O-site vacancy near the SiO2 (nitrided)/SiC (4H, polar faces) interface, in a-SiO2 at a distance of 5.4 Å from interface 2, where the 4H-SiC (000-1) C face meets nitrided SiO2, at a position bonded to 2 Si by r2SCAN meta-GGA (remark: one site in one model; a metastable level in HSE06; a lower state of another sort isn't counted; not converged with the cell's size; the same calculation in HSE06 missed its lab check) -> Et − Ev (+2/+1), 4H-SiC 0.52 eV